DFT results

Formula	Method	Remark	Result
C2/c Ta2O5(100)/Fm-3m Ir(111)	r2SCAN+rVV10	an idealized interface; this method failed its lab check	inverse interface capacitance with relaxed ions -2.6 m²/F; added equivalent oxide thickness with relaxed ions -0.9 Å
NbIr3 deposited on ZnO(10-10)	r2SCAN with HSE06 band edges	this method failed its lab check	electron barrier 0.00 eV; hole barrier 2.49 eV
crystalline HfAlC2 deposited on amorphous Al2O3, with 7 interfacial O atoms per nm²	DFT-r2SCAN	a learned potential made the glass; this method failed its lab check	effective work function 5.135 eV
Im-3m Fe(110)/C2/c Ta2O5(100)	r2SCAN+rVV10	this method failed a lab check: work of separation	work of separation 1.72 J/m²